{"compound": "HfF4(100) with one added HfF4 unit", "system": "reaction Hf* + F* + HI(g) → HfI* + HF(g) at the added Hf atom (originally bonded to 6 F), 1.52 nm² cell", "method": "RPBE//r2SCAN+rVV10", "remark": "not checked against measurements", "reaction energy of the ligand's uptake [eV]": 0.46}
{"compound": "fluorinated α-Al2O3(0001), θ(F) = 10.2 nm⁻²", "system": "reaction AlBr* + F* + SiBr4(g) → AlBr2* + SiFBr3(g) at a top Al atom (originally bonded to 3 F and 3 O), reconstructed surface, 1.37 nm² cell", "method": "r2SCAN+rVV10", "remark": "not checked against measurements; the starting site has a lower form; the surface has many rebuilt forms, and lower ones may exist", "reaction energy of the ligand's uptake [eV]": -0.20}
{"compound": "β-ZrF4(100) surface", "system": "reaction Zr(CH3)* + F* + Al(CH3)3(g) → Zr(CH3)2* + AlF(CH3)2(g) at a top Zr atom (originally bonded to 6 F), in-plane supercell area: 1.54 nm2", "method": "r2SCAN+rVV10", "remark": "not checked against measurements", "reaction energy of the ligand's uptake [eV]": 0.45}
{"compound": "a-HfO2 surface, F surface density 6.7 nm⁻²", "system": "reaction Hf(NMe2)* + F* + HNMe2(g) → Hf(NMe2)2* + HF(g) at a top Hf atom (originally bonded to 5 F and 1 O), in-plane supercell area: 1.19 nm2", "method": "RPBE//r2SCAN+rVV10", "remark": "not checked against measurements; one patch of a glass that a learned potential made; the surface is metastable, as it has a lower form", "reaction energy of the ligand's uptake [eV]": 1.20}
{"compound": "fluorinated β-Ga2O3(010), with 11.6 F per nm²", "system": "reaction Ga(CH3)* + F* + Al(CH3)3(g) → Ga(CH3)2* + AlF(CH3)2(g) at a top Ga atom (originally bonded to 3 F and 2 O), 1.37 nm² cell", "method": "RPBE//r2SCAN+rVV10", "remark": "not checked against measurements; a state may be metastable; the surface is metastable, as it has a lower form", "reaction energy of the ligand's uptake [eV]": -0.96}
{"compound": "amorphous AlF3", "system": "reaction Al* + F* + HI(g) → AlI* + HF(g) at a top Al atom (originally bonded to 5 F), 1.39 nm² cell", "method": "RPBE//r2SCAN+rVV10", "remark": "not checked against measurements; one site of one small amorphous model", "reaction energy of the ligand's uptake [eV]": 0.50}
{"compound": "a-ZrF4", "system": "reaction ZrCl2* + F* + HCl(g) → ZrCl3* + HF(g) at a top Zr atom (originally bonded to 6 F), in-plane supercell area: 1.39 nm2", "method": "ωB97M-V//r2SCAN+rVV10", "remark": "not checked against measurements; a state may be metastable; one site of one small amorphous model", "reaction energy of the ligand's uptake [eV]": 0.76}
{"compound": "fluorinated (-111) surface of monoclinic ZrO2 with 18.0 F atoms per nm²", "system": "reaction Zr(HCOO)* + F* + HCOOH(g) → Zr(HCOO)2* + HF(g) at a top Zr atom (originally bonded to already come out onto the surface, 6.4 Å from its site, and has 6 F), reconstructed surface, 1.33 nm² cell", "method": "RPBE//r2SCAN+rVV10", "remark": "not checked against measurements; includes a rearrangement of the surface; the surface has many rebuilt forms, and lower ones may exist; the surface is metastable, as it has a lower form", "reaction energy of the ligand's uptake [eV]": 0.23}